Task: estimate the PBEsol on rescaled r2SCAN geometries result for C trapped at a vacancy in Os [#194] (C next to 5 Os) (remark: not checked against measurements).
Answer: binding energy of interstitial C to the vacancy (positive if they attract, without zero-point energy) 1.82 eV and binding energy of interstitial C to the vacancy (positive if they attract, with zero-point energy from r2SCAN) 1.83 eV

Q: What does ωB97X-D3(BJ) give for gaseous CoCp(C2Me2)(CO)⁺ (doublet, cation of: (2-butyne)(carbonyl)(cyclopentadienyl)cobalt)?
A: The Hirshfeld spin population on the 2-butyne ligand is 0.02 and the Hirshfeld spin population on the carbonyl ligand is 0.01.

Task: estimate the r2SCAN molecular dynamics result for a recoiling Sb atom in Sb2Te3 (tetradymite structure, bonded to 6 Te, 140-atom cell at 0 K, at r2SCAN+rVV10's lattice, kicked along [-0.49 -0.51 1 -0.26], 24° from pointing at a bonded neighbour, on a line that passes 1.3 Å from the Te atom 2.9 Å ahead, one trajectory after a recoil of 13.1 eV).
Answer: distance of the struck atom from its site (at 861.74 fs) 4.39 Å and distance of the struck atom from its site (at 1289.24 fs) 3.67 Å

Task: estimate the harmonic transition-state theory on optB88-vdW//rev-vdW-DF2 result for SiCl2I2* dissociation into SiClI2* + Cl* on ScSi(010) (Sc/Si termination, c < a < b setting) (remark: the same calculation in rev-vdW-DF2 missed its lab check on barriers; a lower path, on which other bonds change too, may exist; it probably has a faster way to split; only an estimate, as no saddle converged; a reactant or product has no intact minimum).
Answer: log10 of the backward rate constant in s⁻¹ (300 °C, per site at unit coverages) -23.2

Task: estimate the r2SCAN+rVV10//rev-vdW-DF2 result for adsorbed SiH3SiH2 on Me-amd-precovered (2.4 nm⁻²) Ru(10-15) (1.69 nm² cell, Me-amd: N,N'-dimethylacetamidinate) (remark: the same calculation in rev-vdW-DF2 missed its lab check on clean surfaces; an adsorbate has partly split; an adsorbed state may be short-lived; the clean surface was searched harder than the layer; the clean surface's cell may differ in width).
Answer: change in adsorption energy from the clean surface (positive if weaker) 0.17 eV

Task: estimate the transition-state theory on rev-vdW-DF2//r2SCAN+rVV10 result for the reaction F* + H* → HF(g) (recombinative desorption) at the two atoms of one dimer (Ge-F and Ge-H) on otherwise Cl-covered Si(001)-2×1 (2.36 nm² cell) (remark: r2SCAN+rVV10 missed its lab check on barriers).
Answer: log10 of the rate constant of crossing the barrier in s⁻¹ (400 °C) 2.0, log10 of the rate constant of crossing the barrier in s⁻¹ (600 °C) 4.6, log10 of the rate constant of crossing the barrier in s⁻¹ (800 °C) 6.3 and log10 of the rate constant of crossing the barrier in s⁻¹ (1000 °C) 7.4

Q: What does r2SCAN+rVV10 on rev-vdW-DF2 geometries give for an ordered monolayer of the amine C8H19N (R-NH2 → RNH2*, R = octyl) on bare Ir(111) (4.49 molecules per nm², 2 per cell) (remark: not checked against measurements)?
A: The work function of the uncoated surface is 5.64 eV.

Task: estimate the PBEsol result for an ordered alloy with Ge on 1 of 16 W sites in W [#229] (neutral W15Ge cell of symmetry Pm-3m, in tension along [100], other stresses relaxed).
Answer: true tensile stress (at 1% tensile strain) 3.49 GPa, true tensile stress (at 2.5% tensile strain) 8.27 GPa, true tensile stress (at 5% tensile strain) 15.0 GPa, true tensile stress (at 7.5% tensile strain) 19.9 GPa, true tensile stress (at 10% tensile strain) 22.5 GPa and true tensile stress (at 12.5% tensile strain) 23.7 GPa